{"compound": "Sn4AgNi2", "space_group": "C2/m", "method": "PBEsol", "D(E) averaged from about 0.4 eV below to about 0.4 eV above EF [states/eV per atom]": 0.381}
{"compound": "Al2Pt7CaSr2", "space_group": "R-3m", "method": "revTPSS", "D(E) averaged from about 0.4 eV below to about 0.4 eV above EF [states/eV per atom]": 0.396}
{"compound": "Ni6PdPt2(100) slab", "space_group": "P42/mnm", "system": "3.8 Å thin film", "method": "r2SCAN", "net magnetization [μB per atom]": 0.8}
{"compound": "ordered W0.5Mo0.5O2", "space_group": "P-6m2", "system": "neutral molybdenum vacancy, biaxial ε∥ = +2% on (0001), 24 atoms/cell", "method": "rev-vdW-DF2", "remark": "doubtful", "net μ_spin per cell [μB]": 0.171, "largest local spin magnetic moment μ_spin [μB]": 0.042}